{"compound": "AuSb₂F₁₂", "space_group": "P-1", "method": "rVV10", "remark": "doubtful: a missing or small moment may come from starting with too little spin, or none", "density of states within about 0.4 eV of the Fermi level [states/eV per atom]": 0.184}
{"compound": "PdNb₂Te₆", "space_group": "C2/m", "system": "free-standing 2D crystal, 1-layer-thick film", "method": "HSE06+D3(BJ)", "density of states within about 0.2 eV of the Fermi level [states/eV per atom]": 0.198}
{"compound": "MgPtTe", "space_group": "F-43m", "method": "r²SCAN", "lattice constant a [Å]": 6.350}
{"compound": "CaPb₂Te₃", "system": "(010)-cut slab, approximately 10 Å thick, with Zn on the outermost Ca sites", "method": "GGA-PBEsol", "ionization potential [eV]": 4.63}
{"compound": "PtSbTe (001)", "space_group": "P2₁3", "system": "t_film = 13.1 Å", "method": "rMS-RPBEl", "density of states within about 0.2 eV of the Fermi level [states/eV per atom]": 0.356}
{"compound": "Ru₄Pd₄SbAs₃", "space_group": "P-43m", "method": "GGA-PBEsol", "longitudinal speed of sound in a polycrystal [km/s]": 5.246, "transverse speed of sound in a polycrystal [km/s]": 2.529, "elastic Debye temperature [K]": 334.4}
{"compound": "Sc4CSn2", "space_group": "I4/mmm", "method": "GGA-PBEsol", "lowest optical phonon at the zone centre (negative if imaginary) [cm⁻¹]": 94.70}
{"compound": "RuIrO₄", "space_group": "I4₁md", "method": "PBEsol+DMFT", "largest lasting moment of a d shell in the paramagnet [μB]": 0.351, "largest instantaneous moment of a d shell [μB]": 1.497, "mass enhancement of the quasiparticles": 1.260}
{"compound": "Cd₄ZnHgS₆", "space_group": "Cm", "method": "vdW-DF3-opt2", "hole mass (harmonic mean over directions) [m_e]": 0.231, "energy of mixing from Cd2HgS3 and Cd2ZnS3 in the Imm2 structure [meV/atom]": 2.13}
{"compound": "Mg₆RhAg (100)", "space_group": "I4/mmm", "system": "t_film = 9.1 Å", "method": "r²SCAN+SOC", "work function [eV]": 3.95}
{"compound": "MnAlSi", "space_group": "P4/nmm", "method": "SevenNet-l3i5 (machine-learned potential)", "volume [Å³ per atom]": 14.0}
{"compound": "WIrRh₂", "space_group": "Amm2", "system": "neutral Rh antisite on the W site (Rh(W)) (site 1 of 2), vs. pure elements, 32 atoms/cell", "method": "r²SCAN", "defect formation energy [eV]": 1.55}
{"compound": "Y₃Pt₄Ge₄", "space_group": "C2/m", "system": "neutral vacancy on the Pt sublattice (V(Pt)), supercell size: 33 atoms", "method": "r²SCAN+D3(BJ)-ATM", "density of states within about 0.4 eV of the Fermi level [states/eV per atom]": 0.392}
{"compound": "La₃RuIn (10-10)", "space_group": "P6₃/mmc", "system": "t_film = 6.5 Å", "method": "r²SCAN", "mean distance to the nearest neighbour [Å]": 2.908, "distance between the film's outermost nuclei [Å]": 4.423, "shortest distance between two atoms [Å]": 2.669}
{"compound": "Au4InSnSb2", "space_group": "I4/mmm", "system": "Ag substituting for Au (next to 2 In, 2 Sb and 2 Sn), 1 in 16", "method": "HSE", "density of states within about 0.4 eV of the Fermi level [states/eV per atom]": 0.415}
{"compound": "Sc₄Ir₂Rh (0001)", "space_group": "R-3m", "system": "t_film = 14.6 Å", "method": "r²SCAN", "mean distance to the nearest neighbour [Å]": 2.717, "distance between the film's outermost nuclei [Å]": 12.78, "shortest distance between two atoms [Å]": 2.682}